When BaFeSn3 (space group I4mm) is calculated with DFT-r2SCAN, the net magnetic moment μ is 0.0 μB per atom. When MnZr₂Hf₃ (space group Cmmm) is calculated with DFT-r2SCAN, the net magnetic moment μ is 0.0 μB per atom. We ran DFT-r2SCAN on SnNi₂Se₃ (space group P-3m1) and found that its net magnetic moment μ is 0.0 μB per atom. We ran DFT-r2SCAN on Pt₂Fe (space group Immm) and found that its net magnetic moment μ is 1.3 μB per atom. We ran DFT-r2SCAN on Au₂VZr₅ (space group P-4m2) and found that its net magnetic moment μ is 0.0 μB per atom. We ran r2SCAN+rVV10 on Cs4La3PuTe8 (space group R-3m) and found that its net magnetic moment μ is 0.3 μB per atom. When Pt₉Mn₂As (space group P4/mmm) is calculated with DFT-r2SCAN, the net magnetic moment μ is 0.8 μB per atom. We ran DFT-r2SCAN on Mn₈TaHf₃ (space group P1) and found that its net magnetic moment μ is 0.0 μB per atom. We ran DFT-r2SCAN on ZrMnAs (space group P-62m) and found that its net magnetic moment μ is 0.0 μB per atom. We ran DFT-r2SCAN on Al₃Cr₄Mo₂C₃ (space group C2/c) and found that its net magnetic moment μ is 0.0 μB per atom. We ran DFT-r2SCAN on Ga₃Co₂Y₂ (space group C2/m) and found that its net magnetic moment μ is 0.0 μB per atom. We ran r2SCAN+rVV10 on C₈H₈Ag₂CoN₆O₁₁ (space group P-1) and found that its net magnetic moment μ is 0.0 μB per atom. When In₄HfSc₃ (space group Pmma) is calculated with DFT-r2SCAN, the net magnetic moment μ is 0.3 μB per atom. We ran r2SCAN+rVV10 on C22H30N12NiO8 (space group P-1) and found that its net magnetic moment μ is 0.0 μB per atom. When Cs4AcPa3O12 (space group Im-3m) is calculated with DFT-r2SCAN, the net magnetic moment μ is 0.1 μB per atom. When AuFeI₄ (space group I-4) is calculated with r2SCAN+U+rVV10, the net magnetic moment μ is 0.0 μB per atom. When ZnPbBP₂O₉ (space group P-1) is calculated with DFT-r2SCAN, the net magnetic moment μ is 0.1 μB per atom. We ran DFT-r2SCAN on Ru₂Ta₃ (space group P4/mmm) and found that its net magnetic moment μ is 0.1 μB per atom. When C₁₀H₁₈CuN₂O₈ (space group P2₁/c) is calculated with r2SCAN+rVV10, the net magnetic moment μ is 0.0 μB per atom. When Sc6IrAl3 (space group P21/m) is calculated with DFT-r2SCAN, the net magnetic moment μ is 0.0 μB per atom. We ran DFT-r2SCAN on RhLa₂CaO₆ (space group P2₁/c) and found that its net magnetic moment μ is 0.1 μB per atom. We ran DFT-r2SCAN on VRhGa (space group P-62m) and found that its net magnetic moment μ is 0.0 μB per atom. When G-phase Co₁₆Zr₆Ge₇ is calculated with DFT-r2SCAN, the net magnetic moment μ is 0.0 μB per atom. When Pa₂LuO₆ (space group Immm) is calculated with DFT-r2SCAN, the net magnetic moment μ is 0.1 μB per atom. When SnAlPd₄Mn₂ (space group R-3m) is calculated with DFT-r2SCAN, the net magnetic moment μ is 1.1 μB per atom. We ran r2SCAN+rVV10 on CeNaBr₄ (space group C2/m) and found that its net magnetic moment μ is 0.2 μB per atom. When AgPdLa₆ (space group I4/mmm) is calculated with DFT-r2SCAN, the net magnetic moment μ is 0.0 μB per atom. We ran r2SCAN+U on FeRb₂F₄ (space group I4/mmm) and found that its net magnetic moment μ is 0.0 μB per atom. When NiPO₄ (space group Cmcm) is calculated with r2SCAN+U, the net magnetic moment μ is 0.4 μB per atom. When V₄CaO₈ (space group C2/m) is calculated with r2SCAN+U, the net magnetic moment μ is 0.5 μB per atom. When FeLiSe₄O₁₀ (space group Pnc2) is calculated with r2SCAN+U, the net magnetic moment μ is 0.0 μB per atom. When BaSr3Cu8(BO3)8 (space group P222) is calculated with r2SCAN+U, the net magnetic moment μ is 0.0 μB per atom.